Simulation summary

* polar orthorhombic hafnium oxide (space group Pca2_1), Ta_Hf-Si_Hf pair, q = -1, point group C1: HSE06 at r2SCAN's lattice mean distance from Si to 2 O neighbours (for the defect's Si) 1.775 Å